Simulation summary

1. monoclinic (P21/c) Hf0.5Zr0.5O2 with Ge on 6.25% of the cation sites and Ce on 6.25% of the cation sites, stress-free, one quasi-random Hf14Zr14Ge2Ce2O64 cell: r2SCAN (remark: not checked against measurements) energy difference from the polar Pca2_1 phase, E − E(Pca2_1) -36.8 meV per formula unit
2. HfSi(210) surface reaction SiH$_2$I* → SiHI* + H* (Si-terminated slab, cell edges b < c < a): rev-vdW-DF2 (remark: the barrier may be far too high, as the path may not begin at the reactant's lowest pose) Si–H distance in the transition state, breaking bond 2.00 Å, TS imaginary mode frequency with a frozen slab (absolute value) 761 cm^-1, transition-state net Bader charge of the adsorbate -0.68 e, ΔE$_{ZPE}$‡ for the forward reaction -0.07 eV
3. dissociation of adsorbed CH$_3$OH into adsorbed CH$_2$OH and H on CH$_2$CHCH$_2$-precovered Ru(0001) (2.9 CH$_2$CHCH$_2$ per nm²), 1.02 nm² cell: rev-vdW-DF2 (remark: this method missed its lab check on clean surfaces' barriers; any barrier to entering the layer is left out) transition-state energy relative to the gas-phase reactant 0.24 eV
4. T-phase (P42/nmc) Hf$_{0.5}$Zr$_{0.5}$O$_2$ (112) film with 8 layers of metal ions and vacuum on both sides, indexed on a 3.6 × 3.6 × 5.2 Å cell, Hf and Zr in alternate planes, with 1 HCl taken up on each face per 37 Å² cell: r2SCAN+rVV10 (remark: not checked against measurements; it may have no barrier to the lower form; sensitive to the arrangement of H; only metastable; the k-mesh can miss a band edge) E$_{vac}$ − E$_{VBM}$ at the surface with the higher E$_{vac}$ 8.45 eV, surface ionization potential on the side where the vacuum level lies lower 8.31 eV, EA (higher-vacuum-level surface) 4.03 eV, electron affinity of the surface with the lower vacuum level 3.89 eV, calculated band-gap energy (counting any surface states) 4.42 eV
5. amorphous In-Ga-Zn-O (In:Ga:Zn = 1:3:6), O atom (bonded to 1 Ga and 3 Zn; 3.63 Å from the defect) at interstitial H (charge -1; as a hydroxyl; nearest metals Zn at 2.3 Å, Zn at 2.4 Å, Ga at 2.6 Å, Zn at 2.6 Å and In at 3.0 Å): r2SCAN (remark: not checked against measurements; a learned potential made the glass; metals trap two of the electrons, and in HSE06 such forms are almost never as stable as charge +1; includes a lasting rearrangement of the glass; without the cell's charged background, about 0.2 eV higher per unit of positive charge; with the core hole its sign may differ) initial-state O 1s core-level binding energy shift relative to the O average in the defect-free film -0.15 eV, initial-state O 1s core-level binding energy shift relative to the same atom in the defect-free structure 0.05 eV
6. gas-phase ligand exchange ScCp2Cl + GeH4 → ScHCp2 + GeH3Cl: collision-limit rate theory on PBE0-D3(BJ)//ωB97X-D3(BJ) (remark: not checked against measurements; no saddle was found, and the real rate may be far lower) log10 of an upper limit on the rate constant (cm³ molecule⁻¹ s⁻¹) at 100 °C in the high-pressure limit -30.0, log10 of an upper limit on the rate constant (cm³ molecule⁻¹ s⁻¹) at 200 °C in the high-pressure limit -25.5, log10 of an upper limit on the rate constant (cm³ molecule⁻¹ s⁻¹) at 300 °C in the high-pressure limit -22.5, log10 of an upper limit on the rate constant (cm³ molecule⁻¹ s⁻¹) at 400 °C in the high-pressure limit -20.4
7. Zn on the Ni site at the (011) twin boundary in MnP-type NiSi, one solute atom per 0.66 nm²: r2SCAN (remark: not checked against measurements) change in ideal work of separation per segregant atom, Rice-Wang thermodynamic model, segregant at its most favourable site on either fracture surface (negative if embrittling) -0.67 eV, Δ(2γ_int), solute at its most stable site on either fracture surface -0.16 J m-2, ΔE$_{seg}$,surf vs substitutional site in bulk NiSi, most stable site on either fracture surface, negative if bound -1.26 eV
8. MoSi$_2$ (I4/mmm), vacancy-mediated migration of Ir, starting from Ir on Si's site and a vacancy of Si, whose lowest pair has Ir moved to Mo's site: PBEsol on r2SCAN geometries (remark: the same calculation in r2SCAN missed its lab check; may not be converged with the cell's size; an upper bound) extrinsic diffusion activation energy (fixed vacancy concentration) 0.10 eV
9. aqueous-phase scission of the silicon–oxygen bond in Si(OH)$_2$F-OSiH$_3$ (a molecular model for SiO$_2$) by the F⁻ ion, 4 further explicit waters, etchant at 1 mol/L, associative path: r2SCAN-D4/SMD//B3LYP-D4 (remark: this method missed its lab check; the change with temperature is unreliable) log10 of the per-bond transition state theory rate in s⁻¹ at 80 °C in 1 M etchant 4.5
10. gas-phase protolysis Nb(N(CH$_3$)$_2$)5 + HI → Nb(N(CH$_3$)$_2$)4I + HN(CH$_3$)$_2$: collision theory for hard spheres 5 Å across (remark: not checked against measurements; no saddle was found, and the real rate may be far lower) log10 of an upper limit on the rate constant (cm³ molecule⁻¹ s⁻¹) at 100 °C in the high-pressure limit -9.6, log10 of an upper limit on the rate constant (cm³ molecule⁻¹ s⁻¹) at 200 °C in the high-pressure limit -9.6, log10 of an upper limit on the rate constant (cm³ molecule⁻¹ s⁻¹) at 300 °C in the high-pressure limit -9.5, log10 of an upper limit on the rate constant (cm³ molecule⁻¹ s⁻¹) at 400 °C in the high-pressure limit -9.5
11. (110) surface of germanium with one F atop every top-layer Ge atom, etch step (*Ge)(*GeF)GeF2 + Cl2(g) → (*Ge)GeClF2 + *GeClF (Cl2 breaking the Ge-Ge chain bond; once the site has reacted with 1 F2), 1.36 nm² cell: r2SCAN+rVV10 length of the new Ge-Cl bond in the product (shorter of two) 2.11 Å, length of the new Ge-Cl bond in the product (longer of two) 2.12 Å
12. AlH(CH$_3$)$_2$* → Al(CH$_3$)$_2$* + H* on Al/Sc-terminated Al$_3$Sc(111) with 4.3 preadsorbed N(CH$_3$)$_2$ per nm², 1.16 nm² cell: rev-vdW-DF2 Al–H distance in the transition state, breaking bond 2.02 Å, TS imaginary mode frequency with a frozen slab (absolute value) 338 cm^-1, transition-state net Bader charge of the adsorbate -0.26 e, ΔE$_{ZPE}$‡ for the forward reaction -0.06 eV